Calculated properties

Task: estimate the r²SCAN+rVV10 result for the band of the skeletal bend at Mo bonded to five C and O (mixed with the skeletal bend at O bonded to C and Hf; the highest in wavenumber of 3 such; one mode per cell) at the reacting site after the step Mo(CO)6 → Mo(CO)5* + CO on (1̄11) facet of monoclinic HfO₂ hydroxylated to 2.3 terminal and 2.3 bridging OH sites per nm² (slab model with a cell area of 1.3 nm²) (remark: the product may have lower forms).
Answer: weight of the assigned motion in the band 48 %

Q: What does r²SCAN ΔSCF give for a Zn atom (with a share of the trapped electrons; neighbours O at 2.08, 2.09 and 2.12 Å; nearest metal Ga at 2.38 Å; 4.52 Å from the defect) at interstitial H (charge -1; as a hydroxyl; nearest metals Zn at 2.5 Å, Ga at 2.7 Å, Ga at 2.8 Å, Zn at 2.8 Å and In at 2.9 Å) in amorphous phase of InGaZnO₄ (3 K/ps quench) (remark: not checked against measurements; a learned potential made the glass; metals trap two of the electrons, and in HSE06 such forms are almost never as stable as charge +1; without the cell's charged background, about 0.2 eV higher per unit of positive charge)?
A: The core-electron binding energy shift ΔCEBE of Zn 2p from the Zn mean in the defect-free film is 0.10 eV.

Q: What does r²SCAN+rVV10 give for SF4 adsorbed on amorphous SiO2 with 4.1 OH per nm² (coverage 0.69 per nm², intact) (remark: one small patch, and a learned potential made the glass; the surface is metastable, as it has a lower form)?
A: The net charge of the adsorbed species by Bader partitioning is -0.02 e and the shift in the local vacuum level above the surface upon adsorption is 0.07 eV.